BiUTiO6 (bismuth uranium titanium oxide) in P-31c, no. 163 by r2SCAN+U -> quadrupole coupling size (Ti) 8.71 MHz, highest NQR line (Ti) 1.87 MHz, field gradient Vzz (O) 3.79 ×10²¹ V/m², field gradient's asymmetry (O) 0.65, quadrupole coupling size (O) 2.34 MHz, highest NQR line (O) 0.657 MHz
InGeTe3 in R-3, no. 148 by r2SCAN+rVV10 -> quadrupole coupling size (Ge) 22.5 MHz, highest NQR line (Ge) 3.74 MHz, field gradient Vzz (Te) 37.8 ×10²¹ V/m², field gradient's asymmetry (Te) 0.06
SrCa in P4/mmm by r2SCAN meta-GGA -> quadrupole coupling size (Ca) 0.098 MHz, highest NQR line (Ca) 0.021 MHz
Ba2SrSnO (barium strontium tin oxide) in Imma, no. 74 by r2SCAN+rVV10 -> quadrupole coupling size (Sr) 56.9 MHz, highest NQR line (Sr) 9.49 MHz, field gradient Vzz (Sn) -5.49 ×10²¹ V/m², field gradient's asymmetry (Sn) 0.05, field gradient Vzz (O) 2.14 ×10²¹ V/m², field gradient's asymmetry (O) 0.00
MnNbMoO6 (manganese niobium molybdenum oxide) in P4_2nm, no. 102 by r2SCAN+U -> quadrupole coupling size (Nb) 84.6 MHz, highest NQR line (Nb) 13.4 MHz, field gradient Vzz (Mo) -1.63 ×10²¹ V/m², field gradient's asymmetry (Mo) 0.65, quadrupole coupling size (Mo) 0.866 MHz, highest NQR line (Mo) 0.243 MHz
LiAl2(OH)6Cl in P63/mcm by r2SCAN+rVV10 -> quadrupole coupling size (Al) 0.489 MHz, highest NQR line (Al) 0.147 MHz, field gradient Vzz (O) 11.9 ×10²¹ V/m², field gradient's asymmetry (O) 0.48, quadrupole coupling size (O) 7.38 MHz, highest NQR line (O) 2.13 MHz
Sr2Pd3ZnGe4 in P-4m2 by r2SCAN meta-GGA -> quadrupole coupling size (Zn) 1.63 MHz, highest NQR line (Zn) 0.488 MHz
LaSb2O6 in P-31m, no. 162 by r2SCAN meta-GGA -> quadrupole coupling size (Sb) 59.9 MHz, highest NQR line (Sb) 18.0 MHz, field gradient Vzz (O) 8.97 ×10²¹ V/m², field gradient's asymmetry (O) 0.75, quadrupole coupling size (O) 5.55 MHz, highest NQR line (O) 1.53 MHz